Task: estimate the DFT (r2SCAN) result for In substituting for Pd (site 1 of 4) in NbPd9Ag2 (P4/mmm) (1 in 18).
Answer: lattice parameter a 4.014 Å, c-axis lattice parameter 11.68 Å, mean distance between the dopant and its 12 nearest neighbours 2.782 Å and atomic volume change ΔΩ/Ω0 1.705 %

Q: What does DFT (r2SCAN) give for CrGeO₄ (I4₁md)?
A: The lattice parameter a is 6.210 Å and the c-axis lattice parameter is 5.827 Å.

Q: What does DFT (PBEsol) give for Br substituting for Si (site 1 of 3) in BaSi2 (Pnma) (1 in 16)?
A: The lattice parameter a is 8.702 Å, the lattice constant b is 6.670 Å, the c-axis lattice parameter is 11.56 Å, the mean distance between the dopant and its 3 nearest neighbours is 3.174 Å and the atomic volume change ΔΩ/Ω0 is 0.808 %.

Q: What does DFT (r2SCAN) give for YZr₄N₄ (I4/m)?
A: The lattice parameter a is 7.430 Å, the c-axis lattice parameter is 4.567 Å, the crystal density is 6.715 g/cc, the average nearest-neighbor distance is 2.234 Å and the min. internuclear distance is 2.212 Å.

Task: estimate the DFT (r2SCAN) result for IrPt₃Si₄ (Pm).
Answer: lattice parameter a 5.510 Å, lattice constant b 3.595 Å, c-axis lattice parameter 5.990 Å and β angle of the conventional unit cell 90.36 degrees

Task: estimate the DFT (r2SCAN) result for N_O (site 1 of 4) in HfW₂TiO₈ (Imm2) (12.5% N).
Answer: lattice parameter a 6.703 Å, lattice constant b 6.732 Å, c-axis lattice parameter 6.083 Å, mean distance between the dopant and its 3 nearest neighbours 1.978 Å and atomic volume change ΔΩ/Ω0 0.529 %

Q: What does DFT (PBEsol) give for a (10-11) film of Ti₄Mo₃ (about 11 Å thick ({433} on the underlying cubic axes))?
A: The lattice parameter a is 4.427 Å, the lattice constant b is 13.10 Å, the average nearest-neighbor distance is 2.624 Å and the height difference Δz between the highest and lowest atoms is 10.53 Å.

Task: estimate the hybrid DFT (HSE06) result for Ga_Zn in BaZnSe₂ (P4₂/m) (1 in 8).
Answer: lattice parameter a 7.327 Å, c-axis lattice parameter 5.374 Å, mean distance between the dopant and its 6 nearest neighbours 2.641 Å and atomic volume change ΔΩ/Ω0 0.801 %

Task: estimate the DFT (r2SCAN) result for Zn_Ga (site 1 of 2) in Sr₃GaSb₃ (P2₁/c) (1 in 8).
Answer: lattice parameter a 11.79 Å, lattice constant b 14.57 Å, c-axis lattice parameter 13.54 Å, mean distance between the dopant and its 4 nearest neighbours 2.761 Å and atomic volume change ΔΩ/Ω0 -0.243 %

Task: estimate the DFT (r2SCAN) result for I_Br (2-fold site) in Rb₂NaScBr₆ (I4/m) (1 in 30).
Answer: lattice parameter a 7.643 Å, c-axis lattice parameter 11.35 Å, mean distance between the dopant and its 2 nearest neighbours 2.959 Å and atomic volume change ΔΩ/Ω0 0.842 %

Q: What does hybrid DFT (HSE06) give for S_Te in BeCd₃Te₄ (P-43m) (1 in 16)?
A: The lattice parameter a is 6.280 Å, the mean nearest-neighbor distance dNN of the dopant site is 2.127 Å and the atomic volume change ΔΩ/Ω0 is -2.100 %.

Task: estimate the DFT (r2SCAN) result for SrP₃ (C2/m).
Answer: lattice parameter a 11.54 Å, lattice constant b 7.449 Å and c-axis lattice parameter 8.610 Å

Task: estimate the r2SCAN+D3(BJ) result for I substituting for Se (site 2 of 3) in W2SSe3 (Imm2) (8.33% I).
Answer: lattice parameter a 3.278 Å, lattice constant b 26.34 Å, c-axis lattice parameter 5.660 Å, mean distance between the dopant and its 3 nearest neighbours 2.813 Å and atomic volume change ΔΩ/Ω0 2.245 %

Q: What does DFT (r2SCAN) give for Bi_Se in PbSe₂ (I4/mcm) (1 in 16)?
A: The lattice parameter a is 6.490 Å, the c-axis lattice parameter is 7.925 Å, the mean nearest-neighbor distance dNN of the dopant site is 2.684 Å and the atomic volume change ΔΩ/Ω0 is 1.954 %.

Q: What does DFT (r2SCAN) give for a vanadium atom occupying a W lattice site (site 1 of 5) in TaW₅Mo (Fmm2) (20% V)?
A: The lattice parameter a is 3.155 Å, the lattice constant b is 4.507 Å, the c-axis lattice parameter is 31.00 Å, the mean distance between the dopant and its 8 nearest neighbours is 2.688 Å and the atomic volume change ΔΩ/Ω0 is -2.261 %.

Task: estimate the DFT (r2SCAN) result for Cd_Al (site 4 of 7) in Ti₄ZnAl₁₁ (P4mm) (9.09% Cd).
Answer: lattice parameter a 3.899 Å, c-axis lattice parameter 16.65 Å, mean distance between the dopant and its 12 nearest neighbours 2.849 Å and atomic volume change ΔΩ/Ω0 2.150 %

Task: estimate the DFT (r2SCAN) result for W_In in Cu3Au-type Ni₃In (1 in 8).
Answer: lattice parameter a 3.681 Å, mean distance between the dopant and its 12 nearest neighbours 2.532 Å and atomic volume change ΔΩ/Ω0 -1.401 %

Task: estimate the DFT (r2SCAN) result for W₂MoAl₃N₆ (P3m1).
Answer: lattice parameter a 3.013 Å and c-axis lattice parameter 17.00 Å

Task: estimate the DFT (r2SCAN) result for Ge_C in Ti₃AlC₂ (P6₃/mmc) (1 in 16).
Answer: lattice parameter a 3.102 Å, c-axis lattice parameter 18.70 Å, mean distance between the dopant and its 6 nearest neighbours 2.341 Å and atomic volume change ΔΩ/Ω0 2.569 %

Task: estimate the DFT (r2SCAN) result for Bi_Si (6-fold site) in Pt₂Si₃ (P6₃/mmc) (2.38% Bi).
Answer: lattice parameter a 3.928 Å, c-axis lattice parameter 12.05 Å, mean distance between the dopant and its 6 nearest neighbours 2.799 Å and atomic volume change ΔΩ/Ω0 1.285 %

Q: What does DFT (r2SCAN) give for MnNi₂Zn (P4/mmm)?
A: The lattice parameter a is 3.921 Å and the c-axis lattice parameter is 3.101 Å.

Q: What does DFT (r2SCAN) give for Ca_La in La₄Si₃ (I-43d) (12.5% Ca)?
A: The lattice parameter a is 9.313 Å, the mean distance between the dopant and its 9 nearest neighbours is 3.372 Å and the atomic volume change ΔΩ/Ω0 is -1.076 %.

Task: estimate the r2SCAN+D3(BJ) result for Bi₂Sb₂S₃ (R-3m).
Answer: lattice parameter a 4.105 Å and c-axis lattice parameter 39.74 Å

Q: What does DFT (r2SCAN) give for Si_Cu in tetragonal SrCuO₂ (25% Si)?
A: The lattice parameter a is 3.942 Å, the c-axis lattice parameter is 3.642 Å, the mean distance between the dopant and its 4 nearest neighbours is 1.618 Å and the atomic volume change ΔΩ/Ω0 is 7.517 %.